DFT results

Task: estimate the hybrid DFT (HSE06) result for Ti2RuZn [P4/mmm] (-1% uniaxial strain along [001]).
Answer: frequency of the lowest Γ-point optical mode (negative values denote imaginary frequencies) 160.2 cm^-1

Q: What does mBEEF give for RhNiCu2 [Fm-3m]?
A: The formation enthalpy is 0.14 eV atom⁻¹.

Task: estimate the DFT (LDA) result for Ag2Hf [P4/nmm, tetragonal].
Answer: frequency of the lowest Γ-point optical mode (negative values denote imaginary frequencies) 75.42 cm^-1

Q: What does WC give for CrIr3 [Pm-3m, cubic]?
A: The net magnetization is 0.28 Bohr magnetons per atom.

Task: estimate the PET-OMat-S (machine-learned potential) result for L21 Co2MnSn (remark: without LO-TO splitting).
Answer: ω_max(Γ) 241 cm^-1

Q: What does DFT (r2SCAN) give for trimanganese silicide [Pm-3n, cubic] (remark: doubtful)?
A: The formation enthalpy is -0.05 eV atom⁻¹.
When Mn3Si (Fm-3m) is measured, the formation enthalpy is -137 kJ/mol (298 K).

Task: estimate the hybrid DFT (HSE06) result for Zn2MgAl2 [I4/mmm].
Answer: formation enthalpy -0.01 eV atom⁻¹

Task: estimate the DFT (r2SCAN) result for Mg3SSe2 [Immm, orthorhombic].
Answer: G_VRH 49.99 GPa, Hill-averaged Young's modulus 121.5 GPa, Poisson's ratio ν_H in the Hill approximation 0.215, aggregate compressional wave velocity V_P 6.063 km/s and transverse acoustic velocity v_T in polycrystalline form 3.653 km/s

Q: What does hybrid DFT (HSE06) give for HfZrCN [I41md]?
A: The frequency of the lowest Γ-point optical mode (negative values denote imaginary frequencies) is 160.1 cm^-1.

Task: estimate the DFT (r2SCAN) result for C2InNb4O [P-6m2, hexagonal].
Answer: D(E) averaged from about 0.2 eV below to about 0.2 eV above E_F 0.370 states/eV per atom

Task: estimate the DFT-PBEsol result for Ce2NBi [P4/nmm].
Answer: frequency of the lowest Γ-point optical mode (negative values denote imaginary frequencies) 45.68 cm^-1

Task: estimate the DFT (r2SCAN) result for As4GeSiSn2 [I-42m, tetragonal].
Answer: atomic volume 25.6 A^3/atom

Task: estimate the HISS result for HgRb2Se4Si [I-42m, tetragonal].
Answer: atomic volume 29.6 A^3/atom

Task: estimate the DFT-PBEsol result for Y2Ga2AlBAs6 [C2] (remark: doubtful: the cell and its end members may not have kept one structure).
Answer: ΔE_mix vs. C2221 YGaAlAs3 and C2221 YGaBAs3 3.794 meV/atom

Q: What does hybrid DFT (HSE06) give for Al3As2BP2 [Fmm2, orthorhombic]?
A: The Γ-point frequency of the computational cell's topmost phonon branch is 632.0 cm^-1 and the ΔE_mix vs. P-4m2 B2AsP and P-4m2 Al2AsP is 112.4 meV/atom.

Task: estimate the SevenNet-0+D3(BJ) (machine-learned potential) result for GeScTe3 [P-31m, trigonal].
Answer: formation enthalpy -0.67 eV atom⁻¹

Q: What does PET-OMat-S (machine-learned potential) give for Ge3O8Ti [C2/m, monoclinic]?
A: The direction-averaged lattice contribution to the thermal conductivity at 300 K is 15.45 W/(m K) and the mean κ_lat of the monoisotopic crystal at T = 300 K is 15.78 W/(m K).

Q: What does hybrid DFT (HSE06) give for Ge3La2Pt [Pmm2, orthorhombic]?
A: The calculated energy band gap is 0.00 eV.

Q: What does DFT (r2SCAN) give for Ni4Au [R-3m] (at 6 GPa)?
A: The net magnetization is 0.58 Bohr magnetons per atom.

Q: What does PBEsol+D3(BJ) give for Mg5SSe4 [Immm] (remark: doubtful)?
A: The effective mass of electrons is 0.29 m_e.

Q: What does B3LYP give for Cu2S3Si [Cmc21, orthorhombic] (uniaxial strain ∥ [100]: +2%, transverse dimensions constant)?
A: The calculated energy band gap is 2.70 eV.
In experiments on unstrained Cu2S3Si (phase not stated), the band gap is 2.56 eV.

Task: estimate the hybrid DFT (HSE06) result for Al3Ru2 [I4/mmm, tetragonal] (ε_[100] = -2%, uniaxial).
Answer: D(E) averaged from about 0.2 eV below to about 0.2 eV above E_F 0.182 states/eV per atom, strain energy 5.479 meV/atom and uniaxial normal stress (compression negative) -6.627 GPa

Task: estimate the AK13 result for Ba4ZnO5 [I4] (remark: doubtful).
Answer: effective mass of electrons 0.76 m_e

Task: estimate the DFT (r2SCAN) result for Hg4SSe2Te [Cmmm, orthorhombic] (keeping the Eu4SSe2Te lattice) (remark: without LO-TO splitting).
Answer: ω_max(Γ) 108 cm^-1

Task: estimate the rSCAN result for TaWMo4 [P-3m1].
Answer: D(E) averaged from about 0.2 eV below to about 0.2 eV above E_F 0.445 states/eV per atom

Task: estimate the HISS result for ZrNb2Pd3Zn6 [Imm2].
Answer: calculated energy band gap 0.00 eV

Q: What does MACE-MPA-0 (machine-learned potential) give for AgKNbO4Rb [I-4, tetragonal]?
A: The atomic volume is 21.3 A^3/atom.

Q: What does HISS give for S8V3W [P-6m2, hexagonal] (keeping the WMo3S8 lattice)?
A: The calculated energy band gap is 0.00 eV.

Q: What does MACE-MPA-0 (machine-learned potential) give for TiRhCu [C2/c] (+1.5% biaxial strain in the (010) plane)?
A: The frequency of the lowest Γ-point optical mode (negative values denote imaginary frequencies) is 71.19 cm^-1.

Task: estimate the PET-OMAD-S (machine-learned potential) result for PdTa2 [P4/nmm, tetragonal] (applied [001]–[100] shear of +1.5%) (remark: without LO-TO splitting).
Answer: ω_max(Γ) 187 cm^-1

Q: What does LC-ωPBE give for AgSc2AsSe2 [I-4m2]?
A: The calculated energy band gap is 6.54 eV.

Q: What does HSEsol give for Ni5PtCu4Ga2 [C2/m] (remark: doubtful: it relaxed to a cell whose proportions differ from the given one's by over 8%)?
A: The calculated energy band gap is 0.00 eV.